Formula  Symmetry  System  Theory  Remark  Result
Ru  P63/mmc  Si migration by the vacancy mechanism, on Ru's site, paired with a vacancy of Ru  r²SCAN  not checked against measurements  activation energy for migration within the (001) plane 1.75 eV; upper bound on the barrier to 3D long-range migration, Em 1.77 eV; E_saddle,max (solute hops) − E_min (solute–vacancy pair) 0.64 eV; vacancy–solute binding energy, positive for attraction 0.31 eV
Si₃N₄ on the polar planes of Al₀.₂₅Ga₀.₇₅N  -  Si atom (bonded to 1 H at 1.48 Å and 3 N at 1.65 to 1.78 Å; bonded to the added H; 2.1 Å into the amorphous Si3N4 from the interface at the metal face (0001) of Al0.25Ga0.75N) at interstitial H (charge -1; 0.9 Å into the amorphous Si3N4 from the interface at the metal face (0001) of Al0.25Ga0.75N) in a stack  HSE06 ΔSCF  atoms' shifts narrowly missed their lab check; one small model of the interface; a bond of the stack has broken; the frozen core made Si's shifts 12% too large in test molecules  Si 2p binding energy shift relative to the average inside the defect-free amorphous Si₃N₄ -1.11 eV
alpha-As2Te3  C2/m  Sb on Te's site, on the 4i site with 3 As neighbours at a mean 2.82 Å  r2SCAN+rVV10 with HSE06 band edges  a charge may not be stable; a further charge may be stable; this method missed its lab check  maximum stable charge state 1 e; lowest stable charge state -1 e
the gas-phase dissociative electron attachment e⁻ + HONO → NO⁻ + OH  -  parent molecule: nitrous acid  B2GP-PLYP-D3(BJ)//ωB97X-D3(BJ)  not checked against measurements  Eth (thermochemical, 0 K) 1.86 eV
the reaction Zn(C2H5)(acac)* → Zn(acac)* + C2H5* on Rh(111)  -  acac: acetylacetonate  r2SCAN+rVV10//rev-vdW-DF2  the same calculation in rev-vdW-DF2 missed its lab check; the slab's lower magnetic state isn't used  Ea from the adsorbed reactant 0.03 eV; transition-state energy relative to the gas-phase reactant -2.99 eV
titanium disilicide  Fddd  C_Si at the (001) stacking fault, fault vector 1/4[110], cell axes ordered b < a < c  r²SCAN  not checked against measurements; a lower structure may be missing  ΔE_seg (site adjacent to the fault plane, nearest position, negative = segregation favored) -0.670 eV
wurtzite GaN with Sc on 50% of the cation sites  -  (0001) film at -2% biaxial strain, one quasi-random Ga24Sc24N48 cell, single domain  r²SCAN  not checked against measurements  C11 275 GPa; C12 152 GPa; C13 132 GPa; C33 211 GPa; C44 68 GPa
a-SiO₂ (4.1 OH/nm²)  -  Si atom (in C3H9Si; bonded to 3 C, and to O of the surface) of the adsorbed product of the step O-H* + SiMe3Cl → O-SiMe3* + HCl, surface coverage 0.69 nm⁻²  r2SCAN ΔSCF on r2SCAN+rVV10 geometries  its lab check passed, but had no case like this; one small patch, and a learned potential made the glass; the surface is metastable, as it has a lower form; the product may have lower forms  BE(Si 2p3/2) relative to E_vac of the surface prior to adsorption (single-line experimental calibration) 106.60 eV; silicon 2p3/2 core-electron binding energy shift (ΔCEBE) from the same level in the substrate -2.26 eV; Si 2p3/2 XPS shift due to initial-state effects, measured from the substrate's own peak -2.09 eV; final-state component of the Si 2p3/2 CLS (referenced to the substrate line) -0.17 eV
BN  F-43m  Na on B's site, charge -2, no free-carrier scattering, 1e20 defects/cm³  PBEsol (partly with r2SCAN force constants) + T-matrix and Boltzmann transport  the same calculation in r2SCAN missed its lab check on dopants that give free carriers; the defect's scattering is probably a little low  thermal conductivity (lattice part, 200 K) 607 W/m-K; thermal conductivity (lattice part, 400 K) 299 W/m-K; thermal conductivity (lattice part, 600 K) 248 W/m-K
hydroxylated (1̄11) surface of monoclinic HfO₂, bearing 2.3 terminal and 2.3 bridging OH groups per square nanometre  -  reaction O-H* + HfBr4 → O-HfBr3* + HBr (first ligand exchange), 1.31 nm² simulation cell  r2SCAN+rVV10  -  zero-point correction to E_ads before reaction 0.02 eV
gas-phase reaction ReI2 → ReI + I  -  -  CCSD(T)//PBE0-D3(BJ)  a ground state's spin is unsure  bond dissociation enthalpy (BDE) at 298 K 319.8 kJ/mol
tetragonal (P42/nmc) HfO2 with Sr on 3.12% of the cation sites and compensating vacancies on 1.56% of the O sites  -  clamped to the polar phase's (001) plane at -2% biaxial strain, in its own lowest orientation, one quasi-random Hf31SrO63 cell  r2SCAN+rVV10  the tetragonal cell is distorted, and is tetragonal only on average  mass density 10.570 g/cm^3; effective frequency of the polar lattice vibrations 247 1/cm